ωB97M-V//r²SCAN+rVV10 run on SiMe3(NMe2) adsorbed on bare Si(111), with adatoms and rest atoms (2×2), coverage 0.65 per nm², intact (remark: the same calculation in r2SCAN+rVV10 missed its lab check) finished: ΔE_ads (negative means binding) = -1.83 eV
r²SCAN+rVV10//rev-vdW-DF2 run on AlH3(N(CH3)3) adsorbed on Al-terminated γ-TiAl(110) precovered with 17.5 Al per nm², 1.37 nm² cell (remark: the same calculation in rev-vdW-DF2 missed its lab check on clean surfaces; the slab's lower magnetic state isn't used) finished: binding energy to the surface (negative if bound) = -1.57 eV, change in E_ads with respect to the pristine surface (positive = less strongly bound) = 0.59 eV
HSE06-D3//r²SCAN+rVV10 run on Mo(CO)6 on wurtzite ZnO(0001) hydroxylated with 5.6 bridging OH per square nanometre, coverage 0.92 per nm², intact (remark: not checked against measurements; the slab has an unscreened polarization field; a bond of the surface opens) finished: ΔE_ads (negative means binding) = -1.62 eV
rev-vdW-DF2//r²SCAN+rVV10 run on RuO4 adsorbed on a bare In0.5Ga0.5As(110) slab, coverage 0.69 per nm², intact (remark: the same calculation in r2SCAN+rVV10 missed its lab check; the alloy is an ordered stand-in; a bond of the surface opens) finished: ΔE_ads (negative means binding) = -2.33 eV
rev-vdW-DF2 run on HCHO on the (111) surface of iridium precovered with 2.9 CH2CHCH2 species per nm², 1.03 nm² cell (remark: this method missed its lab check on clean surfaces) finished: binding energy to the surface (negative if bound) = -1.05 eV
RPBE//rev-vdW-DF2 run on H2O adsorbed on the Rh(211) surface precovered with 7.5 × 10^14 O atoms/cm², 1.07 nm² cell (remark: the same calculation in rev-vdW-DF2 missed its lab check on clean surfaces) finished: binding energy to the surface (negative if bound) = -0.12 eV, change in E_ads with respect to the pristine surface (positive = less strongly bound) = 0.11 eV
rev-vdW-DF2 run on SiH4 adsorbed on the N(CH3)2-precovered Si-terminated NbSi2(10-12) surface (3.9 N(CH3)2/nm²), 1.53 nm² cell (remark: this method missed its lab check on clean surfaces; the layer rearranges into a higher form than its reference, and a lower one may exist; it may split as it lands) finished: binding energy to the surface (negative if bound) = -0.30 eV
r²SCAN+rVV10//rev-vdW-DF2 run on AlHF2_ads on platinum (111) (remark: the same calculation in rev-vdW-DF2 missed its lab check) finished: binding energy to the surface (negative if bound) = -1.26 eV, formation energy (reference species: Al(s), HF(g), H2(g)) = -3.43 eV
optB88-vdW//rev-vdW-DF2 run on MoCp2Cl2 adsorbed on Mo(110) precovered with 9.1 NH per nm², 1.75 nm² cell (remark: the same calculation in rev-vdW-DF2 missed its lab check on clean surfaces; the layer rearranges into a higher form than its reference, and a lower one may exist; an adsorbed state may be short-lived; the layer has a lower arrangement that the search missed) finished: binding energy to the surface (negative if bound) = -1.66 eV
rev-vdW-DF2 run on MoO2Cl2/Nb(110), clean surface, coverage 0.81 per nm², intact (remark: the same calculation in r2SCAN+rVV10 missed its lab check; partly dissociated, with a bond stretched by over 18%) finished: ΔE_ads (negative means binding) = -6.73 eV
RPBE//rev-vdW-DF2 run on HI/Al-terminated RuAl(100) with an O precoverage of 13.0 nm⁻², 1.07 nm² cell (remark: the same calculation in rev-vdW-DF2 missed its lab check on clean surfaces; the surface itself rearranges; the layer rearranges into a lower form than its reference; the layer has a lower arrangement that the search missed; may include a further rebuilding of the surface) finished: binding energy to the surface (negative if bound) = 0.08 eV, change in E_ads with respect to the pristine surface (positive = less strongly bound) = 0.11 eV
rev-vdW-DF2 run on Ru(acac)2(CO)2 adsorbed on Ru(10-15) precovered with 5.9 NH per nm², 1.69 nm² cell, acac: acetylacetonate (remark: this method missed its lab check on clean surfaces; the search may have missed a lower arrangement of the layer) finished: binding energy to the surface (negative if bound) = -2.24 eV
rev-vdW-DF2//r²SCAN+rVV10 run on WF6 adsorbed on GaAs(110) with one OH on each top Ga and one H on each top As, coverage 0.74 per nm², intact (remark: not checked against measurements; the surface is metastable, as it has a lower form; at best metastable, as a reacted form is lower in r2SCAN+rVV10) finished: ΔE_ads (negative means binding) = -0.86 eV
rev-vdW-DF2 run on Zr(NEtMe)4 adsorbed on W(110), with half a layer of O in threefold hollows (2×1), coverage 0.59 per nm², intact (remark: not checked against measurements; at best metastable, as a reacted form is lower in r2SCAN+rVV10) finished: ΔE_ads (negative means binding) = -2.19 eV
rev-vdW-DF2//r²SCAN+rVV10 run on Ru(EtCp)2 adsorbed on bare MgO(100), coverage 0.71 per nm², intact (remark: not checked against measurements) finished: ΔE_ads (negative means binding) = -0.65 eV
optB88-vdW//rev-vdW-DF2 run on AlH2Cl adsorbed on the (100) facet of NiAl with Al as the terminating layer (remark: the same calculation in rev-vdW-DF2 missed its lab check) finished: binding energy to the surface (negative if bound) = -2.64 eV, formation energy (reference species: Al(s), HCl(g), H2(g)) = -3.03 eV